Computed values

We ran r2SCAN+rVV10 on zinc-blende Al₀.₆₇Sc₀.₃₃N with charge-compensating vacancies on 4.17% of the cation sublattice and 4.17% of the N sublattice (σ = 0, single SQS configuration, Al₃₀Sc₁₆N₄₆) and found that its average volume per cation is 23.21 Å³.
When antipolar orthorhombic (Pbca) HfO2 with Al on 6.25% of the cation sites and compensating vacancies on 1.56% of the O sites (clamped to the polar phase's (111) plane at +1% biaxial strain, in its own lowest orientation, one quasi-random Hf30Al2O63 cell) is calculated with r2SCAN+rVV10, the average volume per cation is 32.90 Å³ and the mean in-plane stress (tensile positive) is 4.2 GPa.
We ran r2SCAN+rVV10 on Hf₀.₅Zr₀.₅O₂ (Pca2₁) doped with Ti at 6.25% of the cation sublattice (film constrained in plane to the (111) net of the polar phase, biaxially strained by +3%, own lowest-energy orientation, alloy modeled by one Hf₁₅Zr₁₅Ti₂O₆₄ SQS) and found that its average volume per cation is 34.42 Å³ and its mean in-plane stress (tensile positive) is 6.7 GPa.
When lanthanum-doped wurtzite GaN (8.33% of cation sites) (biaxially strained (+2%) (0001) film, single Ga₄₄La₄N₄₈ SQS, coherent polarization reversal through the layered hexagonal phase) is calculated with r2SCAN+rVV10, the volume per cation site at the transition state is 23.83 Å³, the c/a ratio at the transition state is 1.513 and the computed band gap (at the transition state) is 1.89 eV.
We ran r2SCAN+rVV10 on non-polar orthorhombic (Pbcn) HfO2 with Al on 12.5% of the cation sites and compensating vacancies on 3.12% of the O sites, with the dopants clustered on neighbouring sites (unstrained Hf₂₈Al₄O₆₂ supercell) and found that its average volume per cation is 35.13 Å³.
We ran r2SCAN+rVV10 on 50% Zr-substituted polar orthorhombic HfO₂ (Pca21) with layer-by-layer dopant filling of adjacent cation planes normal to b (Hf₁₆Zr₁₆O₆₄ cell at zero stress, coherent polarization reversal along the Pbcm pathway, O ions moving across the cation planes) and found that its volume per cation site at the transition state is 32.63 Å³ and its computed band gap (at the transition state) is 4.63 eV.
When Mg-Si co-doped wurtzite GaN with 4.17% Mg and 4.17% Si on the cation sites (zero external stress, single Ga₄₄Mg₂Si₂N₄₈ SQS cell, lowest-lying free (unconstrained) switching path found, 48-f.u. cell) is calculated with r2SCAN+rVV10, the volume per cation site at the transition state is 23.06 Å³, the c/a ratio at the transition state is 1.645 and the computed band gap (at the transition state) is 2.14 eV.
We ran r2SCAN+rVV10 on ZrO₂ (Pca2₁) doped with Te at 12.5% of the cation sublattice (σ = 0, single SQS configuration, Zr₂₈Te₄O₆₄) and found that its average volume per cation is 34.52 Å³ and its average polar distortion amplitude per anion, measured from the fluorite positions is 0.268 angstrom.
When rock salt AlN with Mg on 16.7% of the cation sites and Ti on 16.7% of the cation sites (stress-free, one quasi-random Al32Mg8Ti8N48 cell) is calculated with r2SCAN+rVV10, the average volume per cation is 17.44 Å³.
We ran r2SCAN+rVV10 on polar orthorhombic Hf₀.₅Zr₀.₅O₂ (space group 29) with cation-site Y at 6.25% and compensating O vacancies on 1.56% of the O sublattice (film constrained in plane to the (111) net of the polar phase, biaxially strained by -3%, own lowest-energy orientation, alloy modeled by one Hf₁₅Zr₁₅Y₂O₆₃ SQS) and found that its average volume per cation is 32.80 Å³ and its mean in-plane stress (tensile positive) is -12.4 GPa.
We ran r2SCAN+rVV10 on polar o-ZrO₂ co-doped on the cation sublattice with Ca (3.12%) and Mo (3.12%) (all stresses relaxed to zero, one SQS model Zr₃₀CaMoO₆₄, homogeneous (not domain-wall) switching with polar and spacer layers swapped) and found that its volume per cation site at the transition state is 34.16 Å³ and its computed band gap (at the transition state) is 2.44 eV.
We ran r2SCAN+rVV10 on polar orthorhombic (Pca21) ZrO2 with Lu on 12.5% of the cation sites and Nb on 12.5% of the cation sites (stress-free, one quasi-random Zr24Lu4Nb4O64 cell) and found that its average volume per cation is 33.90 Å³ and its average polar distortion amplitude per anion, measured from the fluorite positions is 0.288 angstrom.